{"compound": "CsPtF6", "space_group": "R-3m", "method": "r2SCAN", "V/N [Å3/atom]": 18}
{"compound": "Sr2NdZn6", "space_group": "Imma", "method": "r2SCAN", "V/N [Å3/atom]": 23}
{"compound": "TlHgAu(CN)3", "space_group": "C2/m", "method": "r²SCAN+rVV10", "V/N [Å3/atom]": 19}
{"compound": "ilmenite-type MgSnO3", "space_group": "R-3", "method": "r²SCAN+rVV10", "V/N [Å3/atom]": 11}